Simulation summary

Task: estimate the r2SCAN on HSE06 geometries result for Sc on Hf's site next to Y on Hf's site in monoclinic HfO2 (P21/c) (charge -1, spin 1/2, about C1 symmetry, nucleus: O with 2 Hf at 2.02 to 2.04 Å and 1 Y at 2.29 Å, 2.7 Å from the atom with the most spin) (remark: this charge is never the stable one).
Answer: CQ(¹⁷O) 1.98 MHz and spin-up minus spin-down electron count in the atom's Voronoi cell 0.081 electrons

Q: What does r2SCAN on HSE06 geometries give for the Hf_Zr-Ga_Zr complex in m-ZrO2 (charge 0, spin 1/2, about C1 symmetry, nucleus: O with 1 Ga at 1.91 Å and 2 Zr at 2.03 to 2.15 Å, 2.74 Å from the atom with the most spin) (remark: a lower, rearranged state exists)?
A: The CQ(¹⁷O) is -2.05 MHz and the spin-up minus spin-down electron count in the atom's Voronoi cell is 0.030 electrons.

Q: What does r2SCAN on HSE06 geometries give for the V_O-Al_Si complex in hafnon (HfSiO4) (charge 0, spin 1/2, about Cs symmetry, nucleus: O with 1 Al at 1.72 Å and 2 Hf at 2.04 to 2.20 Å, 1.72 Å from the atom with the most spin, mean of 2 alike)?
A: The CQ(¹⁷O) is 1.44 MHz and the spin-up minus spin-down electron count in the atom's Voronoi cell is 0.023 electrons.

Q: What does r2SCAN on HSE06 geometries give for Rh on Zn's site in wurtzite ZnO (P63mc) (charge +2, spin 1/2, about Cs symmetry, nucleus: O with 1 Rh at 1.93 Å and 3 Zn at 2.00 to 2.09 Å, 1.93 Å from the atom with the most spin, mean of 2 alike)?
A: The CQ(¹⁷O) is 4.89 MHz and the spin-up minus spin-down electron count in the atom's Voronoi cell is 0.127 electrons.

Q: What does r2SCAN on HSE06 geometries give for the Zn_Al-Hf_Al complex in alpha-Al2O3 (charge -1, spin 1/2, about C1 symmetry, nucleus: O with 3 Al at 1.81 to 1.94 Å and 1 Hf at 2.08 Å, 2.08 Å from the atom with the most spin)?
A: The CQ(¹⁷O) is 2.12 MHz and the spin-up minus spin-down electron count in the atom's Voronoi cell is 0.073 electrons.

Task: estimate the r2SCAN on HSE06 geometries result for Mn on Ga's site in β-Ga2O3 (C2/m) (charge -1, spin 5/2, on the Ga site with 6 O at a mean 2.00 Å, about Cs symmetry, nucleus: O with 2 Ga at 1.80 to 1.89 Å and 1 Mn at 2.09 Å, 2.09 Å from the atom with the most spin, mean of 2 alike).
Answer: CQ(¹⁷O) -4.63 MHz and spin-up minus spin-down electron count in the atom's Voronoi cell 0.066 electrons

Task: estimate the r2SCAN on HSE06 geometries result for the point defect Cu_Ge in rutile GeO2 (P4_2/mnm, #136) (charge +1, spin 2, about C2v symmetry, nucleus: O with 2 Ge at 1.83 to 1.87 Å and 1 Cu at 1.90 Å, 1.9 Å from the atom with the most spin, mean of 2 alike) (remark: not a gapped ground state in this method).
Answer: CQ(¹⁷O) 7.89 MHz and spin-up minus spin-down electron count in the atom's Voronoi cell 0.167 electrons

Q: What does r2SCAN on HSE06 geometries give for the V_O-Ga_Hf complex in HfZrO4 (Pc, #7) (polar orthorhombic phase, Hf and Zr in alternate (001) planes, charge +2, spin 1/2, on the O site with 2 Hf and 1 Zr at a mean 2.11 Å, about C1 symmetry, nucleus: O with 2 Hf at 2.01 to 2.21 Å and 1 Zr at 2.15 Å, 2.7 Å from the atom with the most spin)?
A: The CQ(¹⁷O) is 1.63 MHz and the spin-up minus spin-down electron count in the atom's Voronoi cell is 0.050 electrons.